orthorhombic Cu2RbI3 [Pnma]
functional: r²SCAN
bandgap (r2SCAN, SOC not included): 2.73 eV

petedunnite (ZnCaSi2O6)
functional: r²SCAN
bandgap (r2SCAN, SOC not included): 4.98 eV

orthorhombic Ag5SbSe4 [Cmc21]
functional: r²SCAN
bandgap (r2SCAN, SOC not included): 0.46 eV

rhombohedral ScTlSe2 [R-3m]
functional: r²SCAN
bandgap (r2SCAN, SOC not included): 0.82 eV